Computed values

According to GGA-PBE, LiPd2Sb(110) (Fm-3m) (slab thickness = 4.5 Å) has a mean nearest-neighbor separation of 2.664 angstrom, a distance between the top and bottom atomic planes of the slab of 2.780 angstrom and a smallest interatomic separation of 2.655 angstrom.

At the GGA-PBEsol level, SnGeSeTe(11-20) (R3m) (slab thickness = 4.2 Å) shows a mean nearest-neighbor separation of 2.660 angstrom, a distance between the top and bottom atomic planes of the slab of 2.125 angstrom and a smallest interatomic separation of 2.553 angstrom.

At the GGA-PBEsol level, the (010) surface of ZrTiC2 (Pmmn) (7.2 Å film) shows a mean nearest-neighbor separation of 1.944 angstrom, a distance between the top and bottom atomic planes of the slab of 5.985 angstrom and a smallest interatomic separation of 1.589 angstrom.

According to GGA-PBEsol, Hg3SeTe2(11-20) (P3m1) (slab thickness = 4.5 Å) has a mean nearest-neighbor separation of 2.670 angstrom, a distance between the top and bottom atomic planes of the slab of 2.942 angstrom and a smallest interatomic separation of 2.585 angstrom.